Computed values

| Crystal | System | Functional | Remark | Result |
|---|---|---|---|---|
| Si–N bond scission by aqueous HF/CH3COOH in the SiN_x model cluster Si(NHSiH₃)₃-NH₂ | extra explicit H2O: 3, etchant: 1 mol/L, preassociated, mechanism: associative | r2SCAN-D4/SMD//B3LYP-D4 | this method missed its lab check; ωB97M-V's Si-N barriers are far below those from measured etch rates | Gibbs energy barrier at 25 °C (largest rise from the reactants or any minimum reached first) 30.7 kJ/mol; log10 of the Eyring rate per bond in s⁻¹ (25 °C, 1 mol/L of preassociated etchant) 7.4 |
| aqueous-phase hydrolysis of the Si-N linkage by water in the Si(OH)₃-NHCH₃ cluster representing SiCN | 3 additional explicit water molecules, pure water, associative pathway, not the lowest one found | ωB97M-V/SMD//B3LYP-D4 | this method missed its lab check; ωB97M-V's Si-N barriers are far below those from measured etch rates | Gibbs energy barrier at 25 °C (largest rise from the reactants or any minimum reached first) 53.5 kJ/mol |